Computed values

At the r2SCAN level, rhombohedral Co3NiSb12 [R-3] shows a Bader partial charge averaged over Co sites of -0.23 e, a Bader partial charge averaged over Ni sites of -0.26 e and a Bader partial charge averaged over Sb sites of 0.08 e.
At the r2SCAN level, monoclinic BaPtP2 [P2/m] shows a Bader partial charge averaged over Ba sites of 1.36 e, a Bader partial charge averaged over Pt sites of -0.52 e and a Bader partial charge averaged over P sites of -0.42 e.
At the r2SCAN level, triclinic Mn3Al2Si3 [P-1] shows a Bader partial charge averaged over Mn sites of -0.65 e, a Bader partial charge averaged over Al sites of 1.72 e and a Bader partial charge averaged over Si sites of -0.49 e.
According to r2SCAN, monoclinic ordered Ba1.5Sr0.5Ag [C2/m] has a Bader partial charge averaged over Ba sites of 0.68 e, a Bader partial charge averaged over Sr sites of 0.69 e and a Bader partial charge averaged over Ag sites of -1.36 e.